DFT results

## Mg3Sc4Al in No. 123
mBEEF results
calculated electronic band gap: 0.00 eV